Simulation summary

Within r2SCAN, Ti₅Ga₂N₃ (R-3m) is found to have an a of 3.001 Å, a lattice constant c of 47.12 Å, a density of 5.705 g/cc, an average distance from each atom to its closest neighbor of 2.220 Å, a smallest first-neighbour distance of gallium of 2.763 Å and a maximum first-shell Ga–neighbour separation r_max of 3.001 Å.